DFT results

## α-cristobalite SiO$_2$(101) with 4.9 Q³ silanols/nm², surface O atom (bonded to Si, and to Mg of the adsorbate; 0.3 Å below the adsorbate-free surface's top heavy atom) beside the adsorbed product of the step O-Mg(C5H5)* + NH3 → O-Mg(NH2)* + CpH (earlier: MgCp2 binds at O-H and loses Cp as CpH), adsorbed at an areal density of 0.61/nm²
r²SCAN+rVV10 results
remark: the product may have lower forms
O-Si bond distance: 1.59 angstrom
O–Mg bond length to the adsorbate: 1.88 angstrom